[HSE06] monoclinic HfO2 in P21/c, N on O's site next to interstitial H, on the O site with 4 Hf neighbours at a mean 2.20 Å, net spin 1 μB at charge -1 and 0 μB at charge -2, in a metastable form at charge -1 (remark: one charge is never the lowest (negative U); the pair isn't bound at some charges; such values missed their lab check): reorganization energy in charge state -1, from the optimized geometry of charge state -2 = 1.64 eV, Huang–Rhys S of the final charge state -1 after a vertical transition at the geometry of charge state -2 = 49, effective phonon frequency ħΩ for charge state -1 in the -1/-2 configuration coordinate diagram = 30 meV, reorganization energy in charge state -2, from the optimized geometry of charge state -1 = 2.03 eV, Huang–Rhys S of the final charge state -2 after a vertical transition at the geometry of charge state -1 = 49, effective phonon frequency ħΩ for charge state -2 in the -1/-2 configuration coordinate diagram = 39 meV
[HSE06] diamond cubic Si in Fd-3m, interstitial Sc, net spin 0 μB at charge +3 and 1 μB at charge +2 (remark: such values missed their lab check): reorganization energy in charge state +3, from the optimized geometry of charge state +2 = 0.06 eV, Huang–Rhys S of the final charge state +3 after a vertical transition at the geometry of charge state +2 = 2.0, effective phonon frequency ħΩ for charge state +3 in the +3/+2 configuration coordinate diagram = 30 meV, reorganization energy in charge state +2, from the optimized geometry of charge state +3 = 0.06 eV, Huang–Rhys S of the final charge state +2 after a vertical transition at the geometry of charge state +3 = 2.0, effective phonon frequency ħΩ for charge state +2 in the +3/+2 configuration coordinate diagram = 30 meV
[r2SCAN] low quartz (SiO2), Pt_Si, M_tot = 1 μ_B at q = +1, M_tot = 2 μ_B at q = 0 (remark: the spin is unsure; a lower electronic state was found; such values missed their lab check): reorganization energy in charge state +1, from the optimized geometry of charge state 0 = 0.93 eV, Huang–Rhys S of the final charge state +1 after a vertical transition at the geometry of charge state 0 = 33, effective phonon frequency ħΩ for charge state +1 in the +1/0 configuration coordinate diagram = 19 meV, reorganization energy in charge state 0, from the optimized geometry of charge state +1 = 1.22 eV, Huang–Rhys S of the final charge state 0 after a vertical transition at the geometry of charge state +1 = 36, effective phonon frequency ħΩ for charge state 0 in the +1/0 configuration coordinate diagram = 26 meV
[HSE06] β-Si3N4, Pd_Si, M_tot = 1 μ_B at q = -3, M_tot = 0 μ_B at q = -4 (remark: an unsure charge correction; such values missed their lab check): reorganization energy in charge state -3, from the optimized geometry of charge state -4 = 1.13 eV, Huang–Rhys S of the final charge state -3 after a vertical transition at the geometry of charge state -4 = 38, effective phonon frequency ħΩ for charge state -3 in the -3/-4 configuration coordinate diagram = 25 meV, reorganization energy in charge state -4, from the optimized geometry of charge state -3 = 1.09 eV, Huang–Rhys S of the final charge state -4 after a vertical transition at the geometry of charge state -3 = 36, effective phonon frequency ħΩ for charge state -4 in the -3/-4 configuration coordinate diagram = 26 meV
[HSE06] corundum (Al2O3), Ru_i, M_tot = 2 μ_B at q = 0, M_tot = 1 μ_B at q = -1 (remark: the spin is unsure; a lower electronic state was found; one charge is never the lowest (negative U); from an extrapolated curve; such values missed their lab check): reorganization energy in charge state -1, from the optimized geometry of charge state 0 = 3.37 eV
[HISS] hexagonal GaN, Cr_Ga, M_tot = 2 μ_B at q = +1, M_tot = 3 μ_B at q = 0 (remark: such values missed their lab check): reorganization energy in charge state +1, from the optimized geometry of charge state 0 = 0.84 eV, Huang–Rhys S of the final charge state +1 after a vertical transition at the geometry of charge state 0 = 13, effective phonon frequency ħΩ for charge state +1 in the +1/0 configuration coordinate diagram = 60 meV, reorganization energy in charge state 0, from the optimized geometry of charge state +1 = 0.89 eV, Huang–Rhys S of the final charge state 0 after a vertical transition at the geometry of charge state +1 = 15, effective phonon frequency ħΩ for charge state 0 in the +1/0 configuration coordinate diagram = 58 meV
[HSE06] InGaZnO4 in P2/m, P on O's site, with its cations ordered, on the O site with 3 In + 1 Zn neighbours at a mean 2.12 Å, net spin 1 μB at charge +4 and 0 μB at charge +3 (remark: it has rearranged away from the named sites; one charge is never the lowest (negative U); an unsure charge correction; such values missed their lab check): reorganization energy in charge state +4, from the optimized geometry of charge state +3 = 1.24 eV